Computed values

With r2SCAN meta-GGA, we obtain for hexagonal BaAg2Ge3 (space group P6/mmm) a formation energy of -0.14 eV/atom.